Simulation summary

When Zr3Sc2Y3N8 (No. 166) is calculated with r2SCAN, the density is 6.04 g/cm³, the energy above competing phases is 19 meV/atom, the cohesive energy is 6.76 eV/atom and the states at Fermi level is 0.22 per eV per atom.

When TlCo3S3 (R-3) (no spin) is calculated with r2SCAN, the density is 6.13 g/cm³, the cohesive energy is 3.89 eV/atom and the states at Fermi level is 0.666 per eV per atom.

When InHgCuTe3 (No. 9) is calculated with r2SCAN+rVV10, the density is 6.73 g/cm³, the energy above competing phases is 1 meV/atom and the cohesive energy is 2.78 eV/atom.

When In4GeSb2Te (No. 82) is calculated with r2SCAN, the density is 5.52 g/cm³, the energy above competing phases is 1 meV/atom and the cohesive energy is 2.85 eV/atom.

When GaSr2Si (No. 38) is calculated with r2SCAN+rVV10, the density is 3.90 g/cm³, the energy above competing phases is 5 meV/atom, the cohesive energy is 3.48 eV/atom and the states at Fermi level is 0.37 per eV per atom.

We ran r2SCAN on Ni3MgC (No. 221) and found that its density is 6.52 g/cm³, its energy above competing phases is 55 meV/atom, its cohesive energy is 4.75 eV/atom and its states at Fermi level is 0.96 per eV per atom.

We ran B3LYP on Ba7ScW8O32 (I-4) and found that its density is 6.12 g/cm³ and its energy above competing phases is 71 meV/atom.

When Nb5ZrC5 (No. 12) is calculated with PBEsol, the density is 7.64 g/cm³, the energy above competing phases is 49 meV/atom and the states at Fermi level is 0.34 per eV per atom.

When IrMg2Gd (No. 63) is calculated with r2SCAN, the density is 7.64 g/cm³, the energy above competing phases is 20 meV/atom, the cohesive energy is 4.12 eV/atom and the states at Fermi level is 0.54 per eV per atom.

We ran r2SCAN+rVV10 on SnZn5La2 (No. 63) and found that its density is 7.06 g/cm³, its energy above competing phases is -1 meV/atom, its cohesive energy is 3.07 eV/atom and its states at Fermi level is 0.47 per eV per atom.

We ran r2SCAN on SmRh (Pm-3m) and found that its density is 10.00 g/cm³, its energy above competing phases is 8 meV/atom and its states at Fermi level is 0.57 per eV per atom.

We ran r2SCAN on In3Ir2Zr3 (No. 189) and found that its density is 10.33 g/cm³, its energy above competing phases is -50 meV/atom, its cohesive energy is 5.54 eV/atom and its states at Fermi level is 0.31 per eV per atom.

We ran r2SCAN on Ni3ScSi2 (No. 12) and found that its density is 5.91 g/cm³, its energy above competing phases is 6 meV/atom, its cohesive energy is 5.30 eV/atom and its states at Fermi level is 0.50 per eV per atom.

When V4SiSe4S4 (No. 216) is calculated with r2SCAN+rVV10, the density is 4.48 g/cm³, the energy above competing phases is 22 meV/atom and the cohesive energy is 4.67 eV/atom.

When GaZn2CuTe4 (No. 121) is calculated with r2SCAN, the density is 5.75 g/cm³, the energy above competing phases is 5 meV/atom and the cohesive energy is 2.79 eV/atom.

When GaRh3Ho2 (No. 166) is calculated with r2SCAN, the density is 11.21 g/cm³, the energy above competing phases is -19 meV/atom and the states at Fermi level is 0.42 per eV per atom.

We ran r2SCAN+rVV10 on SnCuCo2Ge (No. 51) and found that its density is 9.00 g/cm³, its energy above competing phases is 37 meV/atom, its cohesive energy is 4.35 eV/atom and its states at Fermi level is 0.44 per eV per atom.

We ran r2SCAN+rVV10 on AlNaSiO4 (No. 198) and found that its density is 2.41 g/cm³, its energy above competing phases is 23 meV/atom and its cohesive energy is 5.99 eV/atom. Measurements on AlNaSiO4 (nepheline, P63) find a density of 2.6 g/cm³.

We ran r2SCAN on ReNb2Ta (No. 71) and found that its density is 13.50 g/cm³, its energy above competing phases is -1 meV/atom, its cohesive energy is 7.30 eV/atom and its states at Fermi level is 0.59 per eV per atom.

When PdBr (R-3m) is calculated with r2SCAN+rVV10, the density is 7.06 g/cm³, the energy above competing phases is 33 meV/atom, the cohesive energy is 3.23 eV/atom and the states at Fermi level is 0.43 per eV per atom.

We ran r2SCAN+rVV10 on Li2SiS3 (Cmc21) and found that its density is 1.98 g/cm³, its energy above competing phases is -14 meV/atom and its cohesive energy is 4.09 eV/atom. Measurements on it find a density of 1.97 g/cm³ (equilibrium orthorhombic, calculated from lattice parameters).

We ran r2SCAN+U on cubic Ag2O (Pn-3m) (no spin) and found that its density is 7.15 g/cm³. When Ag2O (cubic, Pn-3m) is measured, the density is 7.2 g/cm³ (298 K).

We ran r2SCAN on CeCa4N4 (No. 12) and found that its density is 3.69 g/cm³, its energy above competing phases is 40 meV/atom and its cohesive energy is 4.66 eV/atom.

We ran r2SCAN on ZrHfN2 (No. 166) and found that its density is 10.44 g/cm³, its energy above competing phases is 50 meV/atom, its cohesive energy is 7.33 eV/atom and its states at Fermi level is 0.31 per eV per atom.